DFT results

Cu2In3Bi2 (space group C2/m) (on the lattice of Cu2In3Sn2) was studied in HSE12, where its calculated band gap equals 0.00 eV. Ca2Pd6Ga (space group C2/m, no. 12) (-2% uniaxial strain along [100]) was studied in DFT (PBEsol), where its D(E) averaged from about 0.2 eV below to about 0.2 eV above EF equals 0.383 states/eV per atom, its E_strained − E_unstrained equals 2.615 meV per atom and its uniaxial stress (+ tensile, − compressive) equals -2.397 GPa. Within DFT (PBEsol), Mg3PbSe2Te2 (space group Fmm2, no. 42) is found to have a conduction-band effective mass of 0.50 m_0. Within DFT (PBEsol), RhCoInAl (space group F-43m, no. 216) (remark: without LO-TO splitting) is found to have a highest optical phonon frequency at Γ of 266 cm⁻¹. Within SevenNet-l3i5 (machine-learned potential), HfTiMo2O10 (space group P-1, no. 2) (+1.6% uniaxial strain along [001]) is found to have an E_strained − E_unstrained of 2.642 meV per atom and a uniaxial stress (+ tensile, − compressive) of 3.225 GPa. Zr2TaNbGe2 (space group Immm, no. 71) (-1.2% biaxial strain in the (001) plane) was studied in DFT (PBEsol) (remark: doubtful: the average over energy may be far from the value at the Fermi level itself, and can even change the other way), where its D(E) averaged from about 0.2 eV below to about 0.2 eV above EF equals 0.454 states/eV per atom. HfTa3C3Si (space group R3m, no. 160) was studied in hybrid DFT (HSE06) (remark: doubtful: it includes the strain energy of another functional's geometry), where its formation energy from the elements equals -0.69 eV per atom. C2H2N6O4 (space group P2_1/c, no. 14) (at 4 GPa) was studied in HSE06+D3(BJ) (remark: without LO-TO splitting), where its highest optical phonon frequency at Γ equals 3243 cm⁻¹. CAtN (space group R3m, no. 160) was studied in PET-MAD-S 1.6+D3(BJ) (machine-learned potential), where its formation energy from the elements equals 0.47 eV per atom. MgLa2SiSe6 (space group R-3, no. 148) was studied in GAM, where its calculated band gap equals 0.58 eV. Within hybrid DFT (HSE06), ZrGeSi2O8 (space group Pm, no. 6) is found to have a calculated lowest direct band-gap energy E_dir of 3.201 eV and a reciprocal of the direction-averaged inverse hole effective mass of 1.625 m_0. Within DFT (r2SCAN), Sn5C2Si3 (space group Imm2, no. 44) is found to have a volume of 23.0 Å³ per atom. UCuGa (space group P-62m, no. 189) was studied in DFT (r2SCAN), where its volume equals 18.4 Å³ per atom. Within LAK, SrZrP2O8 (space group P-3m1) is found to have a volume of 14.2 Å³ per atom. Within DFT (r2SCAN), Cd6S5Se (space group R3m, no. 160) is found to have a conduction-band effective mass of 0.14 m_0. Kr (space group P6_3/mmc, no. 194) was studied in DFT (LDA), where its conduction-band effective mass equals 0.40 m_0. In the lab, Kr (solid, Fm-3m) shows an electron mass of 0.5 m_e (from Wannier series of methyl iodide impurity, impurity absorption spectra). Cu3Ag (space group Pmm2, no. 25) was studied in DFT (PBEsol), where its incompressibility equals 149 GPa. Within TM, WMoO4 (space group Amm2, no. 38) is found to have a calculated band gap of 0.73 eV. Within DFT (r2SCAN), Ti2VTe4 (space group P-1, no. 2) (+1.6% biaxial strain in the (001) plane) is found to have a D(E) averaged from about 0.4 eV below to about 0.4 eV above EF of 0.427 states/eV per atom, a spin polarization around the Fermi energy of 76.39 % and a largest local magnetic moment (spin contribution) of 2.533 μB. SrRhO6I (space group P312, no. 149) was studied in RPA@r2SCAN, where its formation energy from the elements equals -1.28 eV per atom. Within SG4, XeF2 (space group I4/mmm, no. 139) (remark: doubtful: it includes the strain energy of another functional's geometry) is found to have a formation energy from the elements of -0.57 eV per atom. Measurements on it find a formation enthalpy of -162.8 kJ/mol (solid, 298.15 K). Co2Ni3Cu2Al7 (space group Amm2) (-3% biaxial strain in the (010) plane, other dimensions held) was studied in DFT (PBEsol), where its calculated band gap equals 0.00 eV. HfZr2Ag3 (space group I4/mmm, no. 139) was studied in DFT (r2SCAN), where its volume equals 19.4 Å³ per atom. AlMnSb2O8 (space group Cmmm) was studied in DFT (PBEsol), where its net magnetic moment μ equals 0.33 μB per atom. Ru3NiSi4 (space group R3, no. 146) was studied in DFT (PBEsol), where its formation energy from the elements equals -0.66 eV per atom. SrCaNI (space group R-3m, no. 166) was studied in hybrid DFT (HSE06), where its lattice constant a equals 3.899 Å, its cell length c equals 45.29 Å, its theoretical density equals 4.488 g/cm³, its ⟨dNN⟩ equals 2.769 Å and its minimum distance from Ca to any other atom equals 2.542 Å. Within PET-OMat-S (machine-learned potential), CdAl4SbAs3Se (space group Pm, no. 6) (+1.5% biaxial strain in the (100) plane) is found to have an E_strained − E_unstrained of 4.360 meV per atom and a mean in-plane normal stress in the tension-positive convention of 1.776 GPa. SrGeH6 (space group Fm-3m, no. 225) was studied in DFT (PBEsol) (remark: without LO-TO splitting), where its highest optical phonon frequency at Γ equals 1918 cm⁻¹. Within PBEsol+DMFT, In2Ga2ZnCuO8 (space group Pm) (+2% uniaxial strain along [010], other dimensions held) is found to have a largest persistent d-electron local moment in the paramagnet of 0.932 μB and an instantaneous d-shell moment (maximum over sites) of 0.969 μB. Rb2TeCl4Br2 (space group I4/mmm, no. 139) (+1.6% uniaxial strain along [110], other dimensions held) was studied in DFT (PBEsol), where its reciprocal of the direction-averaged inverse hole effective mass equals 1.249 m_0, its E_strained − E_unstrained equals -0.046 meV per atom and its uniaxial stress (+ tensile, − compressive) equals 0.309 GPa. Within DFT (PBEsol), LaY4 (space group Cmmm, no. 65) is found to have an incompressibility of 38 GPa. Zr2Hf2Ge3 (space group C2/m) was studied in r2SCAN-L, where its D(E) averaged from about 0.2 eV below to about 0.2 eV above EF equals 0.498 states/eV per atom.